The (110) surface of Nb4RhPt3 [P4/mmm] (5.9 Å film) was studied in r²SCAN+SOC, where its density of states within about 0.2 eV of the Fermi energy equals 0.767 states/eV per atom.